Computed values

Q: What does HSE06 on r2SCAN geometries give for a Zn atom (bonded to 4 O; 1.94 Å from the defect) at an O vacancy (charge +2; the missing O was bonded to 2 In and 1 Zn; nearest metals Zn at 1.9 Å, In at 2.2 Å, In at 2.3 Å, In at 3.2 Å and In at 3.5 Å) in amorphous oxide with a metal composition of In:Ga:Zn = 10:1:1 (remark: such values missed their lab check; a learned potential made the glass)?
A: The C_Q (e²qQ/h) of ⁶⁷Zn is -23.2 MHz.

Task: estimate the HISS result for C interstitial defect in the vicinity of the nitrided SiO2/4H-SiC{0001} polar-face interface (0.6 Å into the amorphous SiO2 from interface 2, the C face, (000-1), of 4H-SiC against nitrided SiO2, bonded to 1 C + 3 Si at charge +2, bonded to 1 C + 2 Si at charge -4) (remark: one site in one model; includes a wider rearrangement of the stack; its depth differs with its charge; the same calculation in HSE06 missed its lab check).
Answer: U_eff (q = +1) -0.09 eV

Task: estimate the harmonic transition-state theory on rev-vdW-DF2 result for the elementary step Si3H8* → SiH3SiH2* + SiH3* over the Si termination of TaSi2(10-12) in the presence of preadsorbed bromine (7.9 atoms/nm²) (lateral cell area: 1.53 nm²) (remark: this method missed its lab check on clean surfaces' barriers; the surface itself rearranges; an adsorbed state may be short-lived; it may split as it lands; the layer has a lower arrangement that the search missed; the layer rearranges into a higher form than its reference, and a lower one may exist; may include a further rebuilding of the surface; only an estimate, as no saddle converged).
Answer: log10 of the forward rate constant in s⁻¹ at 200 °C -17.6, log10 of the forward rate constant in s⁻¹ at 300 °C -12.7 and log10 of the forward rate constant in s⁻¹ at 400 °C -9.3

Q: What does TASK give for an O vacancy in the interfacial region between an amorphous Al2O3 film and the SnO(001) substrate (1.5 Å from interface 2 in a-Al2O3, coordinated by 3 Al) (remark: one site in one model; shallow levels aren't counted)?
A: The stable charge state q for E_F anywhere in the SnO band gap is 0.00 e.

Q: What does HSE06 on r2SCAN geometries give for an In atom (bonded to 6 O; 2.47 Å from the defect) at an O vacancy (charge +2; the missing O was bonded to 4 In; nearest metals In at 2.0 Å, In at 2.3 Å, In at 2.5 Å, In at 2.6 Å and In at 3.1 Å) in amorphous In-Ga-Zn oxide (In:Ga:Zn = 4:1:1) (remark: such values missed their lab check, which had only other elements; a learned potential made the glass; includes a lasting rearrangement of the glass)?
A: The ¹¹⁵In nuclear quadrupole coupling constant (C_Q) is 313 MHz.

Q: What does HSE06 give for Ag on Sc's site in cubic Sc2O3 (space group Ia-3) (on the 8a site with 6 O neighbours at a mean 2.12 Å)?
A: The nearest-neighbor Ag-O distance (charge state +2) is 2.00 Å, the off-centre displacement of the Ag atom at charge +2 is 0.01 Å, the nearest-neighbor Ag-O distance (charge state +1) is 2.03 Å, the off-centre displacement of the Ag atom at charge +1 is 0.00 Å, the nearest-neighbor Ag-O distance (charge state 0) is 2.18 Å and the off-centre displacement of the Ag atom at charge 0 is 0.00 Å.

Q: What does HSE06-D3(BJ) on r2SCAN+rVV10 geometries give for one N2 molecule on free-standing graphene with a divacancy (remark: r2SCAN+rVV10 missed its lab check on the few such cases measured; the molecule can also react with the sheet)?
A: The adsorption energy at the physisorption minimum (negative for binding) is -0.123 eV.

Task: estimate the HSE06//r2SCAN+rVV10 result for the removal of one surface atom as H2O(g) on hydroxylated, reconstructed tetragonal SrTiO3(001) with a SrO termination, twofold Sr-bridging OH and lattice OH, after adsorbing 3.3 HF per nm² (A = 1.21 nm² per surface cell) (remark: not checked against measurements; an upper bound).
Answer: minimum removal energy over the sites sampled, any ligands coming from the surface 0.85 eV

Q: What does PBEsol on HSE06 geometries give for Cu at the Si position in 3C-CSi (3C polytype, charge 0, spin 3/2, about Td symmetry, nucleus: C with 4 Si at 1.88 to 1.89 Å, 4.76 Å from the atom with the most spin, mean of 12 alike)?
A: The A_iso(¹³C) is 3.64 MHz, the axial component b of the carbon-13 hyperfine tensor (A∥ = a + 2b) is 1.42 MHz and the N↑ − N↓ in the atom's Voronoi cell is 0.038 electrons.

Q: What does r2SCAN+rVV10 give for Ba-deficient perovskite BaZrO3 with 1 Ba-site vacancy and 2 Ba-site La per 8 f.u. (configuration: lowest-energy found, stress: none, space group: Pm) (remark: not checked against measurements)?
A: The fraction of O character at the top of the valence band is 0.97, the Zr contribution to the conduction band minimum is 0.82, the O contribution to the conduction band minimum is 0.09, the Ba contribution to the conduction band minimum is 0.05 and the La contribution to the conduction band minimum is 0.05.

Task: estimate the r2SCAN result for Pt migration by the interstitial mechanism in θ-Al2O3 (space group C2/m) (path: the lowest for long-range travel along one line, charge +2) (remark: not checked against measurements).
Answer: activation barrier for hopping 1.11 eV

Q: What does non-spin-polarized r2SCAN+rVV10//rev-vdW-DF2 give for the reaction CHNH* → HCN* + H* on RuAl(110) (remark: the same calculation in rev-vdW-DF2 missed its lab check; these minima needn't be the lowest)?
A: The E_TS − E_min, with min the local minimum just before the transition state is 1.244 eV and the reverse E_a from the product-side minimum next to the TS is 1.563 eV.

Q: What does r2SCAN ΔSCF on r2SCAN+rVV10 geometries give for a Cl atom (in Cl2H2NV; bonded to V; one of 2 alike) of the adsorbed product of the step O-VCl3* + NH3 → O-VCl2(NH2)* + HCl (earlier: VCl4 binds at O-H and loses Cl as HCl) on (101)-oriented α-cristobalite SiO2 with a single-silanol surface concentration of 4.9 × 10¹⁴ cm⁻² (coverage 0.61 × 10¹⁴ cm⁻²) (remark: its lab check passed, but had no case like this; the product may have lower forms)?
A: The binding energy E_b of the chlorine 2p3/2 level with respect to the vacuum level of the surface without adsorbates (calibrated to one measured line) is 204.89 eV.

Q: What does r2SCAN with half a core hole give for an O atom (neighbours In at 2.01 Å (which has 5 O), In at 2.08 Å (5 O), In at 2.09 Å (5 O); 2.44 Å from the defect) at an O vacancy (charge +2; the missing O was bonded to 3 In; nearest metals In at 2.1 Å, In at 2.2 Å, In at 2.4 Å, In at 2.8 Å and In at 3.3 Å) in amorphous In2O3 (1 eV line broadening, absolute energy scale set by the measured peak of ZnO) (remark: not checked against measurements; a learned potential made the glass)?
A: The peak absorption cross section at the oxygen K edge (1st peak out of 5) is 0.77 Mb, the σ_abs at O K-edge peak 2 of 5 is 0.85 Mb, the O K-edge absorption cross section at the 3rd of 5 peaks is 0.75 Mb, the O K-edge NEXAFS peak height (absolute cross section, 4th of 5 peaks) is 0.78 Mb and the O K-edge NEXAFS peak height (absolute cross section, 5th of 5 peaks) is 0.39 Mb.

Q: What does r2SCAN give for a Ga atom (bonded to 4 O; 3.99 Å from the defect) at an O vacancy holding one H (charge +1; as H on metal; the missing O was bonded to 2 Ga and 1 Zn; nearest metals Ga at 1.7 Å, Zn at 3.0 Å, Ga at 3.0 Å, Ga at 3.2 Å and Ga at 3.5 Å) in amorphous Ga-Zn oxide (Ga:Zn = 2:1) (remark: not checked against measurements; a learned potential made the glass; includes a lasting rearrangement of the glass; without the cell's charged background, about 0.2 eV higher per unit of positive charge; with the core hole its sign may differ)?
A: The initial-state Ga 1s core-level binding energy shift relative to the Ga average in the defect-free film is 0.11 eV and the Ga 1s binding energy shift without final-state effects, relative to the same atom in the absence of the defect is 0.17 eV.

Task: estimate the r2SCAN result for interstitial Cu in ferroelectric LiO3Ta (space group R3c) (remark: the guest may have taken a host atom's site).
Answer: copper Bader net charge at a total defect charge of +3 1.47 e, copper Bader net charge at a total defect charge of +2 1.25 e and copper Bader net charge at a total defect charge of +1 0.80 e

Task: estimate the HSE06 result for Mn on Ga's site next to interstitial Li in wurtzite GaN (space group P63mc) (charge 0, spin 5/2, about Cs symmetry, nucleus: Ga with 4 N at 1.90 to 2.02 Å and 1 Li at 2.33 Å, 3.42 Å from the atom with the most spin, mean of 2 alike) (remark: the isotropic part lacks core polarization).
Answer: isotropic hyperfine parameter a(⁶⁹Ga) 12.0 MHz and anisotropic part (A∥ − a_iso)/2 of the ⁶⁹Ga hyperfine interaction 0.69 MHz

Q: What does r2SCAN give for an O vacancy next to N at the O position in alpha-OSn (space group P4/nmm) (charge +1, C1 symmetry, local vibrational mode: the only one) (remark: its lab check passed, but had no case like this)?
A: The ν_harm is 594 cm-1 and the harmonic wavenumber after ¹⁴N → ¹⁵N isotopic substitution at the defect N atom is 580 cm-1.

Task: estimate the r2SCAN+rVV10 result for w-ZnO:Ca with Ca at 16.7% of cation sites (fully relaxed, one Zn40Ca8O48 SQS, uniform switching through the layered hexagonal (P6_3/mmc) structure).
Answer: average volume per cation in the transition-state structure 23.86 Å3, axial ratio c/a of the saddle-point configuration 1.296 and computed band gap E_g (at the transition state) 1.70 eV

Task: estimate the PBEsol result for the band of the antisymmetric C-H stretch of CH2 bonded to C and Zn (mixed with the antisymmetric C-H stretch of CH3 bonded to C; one mode per cell) at the reacting site after the step ZnEt2 → ZnEt* + Et* on bare Rh(111) (1.0 nm² cell) (remark: such values missed their lab check in r2SCAN+rVV10; the product may have lower forms).
Answer: ν̃_harm 3025 cm-1

Q: What does binary-encounter-Bethe (BEB) theory on G0W0 levels//ωB97X-D3(BJ) give for gaseous OsCl (name: osmium monochloride) (remark: not checked against measurements)?
A: The total cross section for ionization by electron impact at 8 eV is 0.0260 Å², the total cross section for ionization by electron impact at 10 eV is 0.598 Å², the total cross section for ionization by electron impact at 12 eV is 1.60 Å², the total cross section for ionization by electron impact at 15 eV is 3.44 Å², the total cross section for ionization by electron impact at 20 eV is 6.04 Å² and the total cross section for ionization by electron impact at 30 eV is 9.00 Å².

Task: estimate the DD-r2SCAN result for Be at the Al position next to Be at the Al position in zinc blende AlAs (minimum-energy configuration at every charge state) (remark: the pair may not be bound; not checked against measurements).
Answer: relaxation volume for q = -2, E_F at the VBM -19.7 Å3, relaxation volume at charge -2, Fermi level at the bottom of the conduction band -13.8 Å3, ∂E^f/∂ε_biax, (001) plane, tensile ε > 0, q = -2, E_F = VBM 100 meV/% and strain derivative of the defect formation energy under uniaxial tension along [110], charge state -2, Fermi level at the VBM 49 meV/%

Task: estimate the RPBE//rev-vdW-DF2 result for the reaction Ir(CH2CHCH2)(CO)3* → Ir(CH2CHCH2)(CO)2* + CO* on Ir(211) precovered with 7.7 NH per nm² (1.82 nm² cell) (remark: an adsorbed state may be short-lived; it may split as it lands).
Answer: transition-state energy relative to the adsorbed reactant 0.02 eV

Q: What does HSE06 give for N at the O position in hexagonal La2O3 (total magnetization (μB): 0 for q = +7, 1 for q = +6, metastable minimum for q = +7) (remark: it has rearranged away from the named sites; a lower electronic state was found; one charge is never the lowest (negative U); an unsure charge correction; one charge would lose its carrier to a band; such values missed their lab check)?
A: The photoluminescence linewidth at 0 K for recombination of a conduction-band electron with the defect in charge state +7 is 0.51 eV.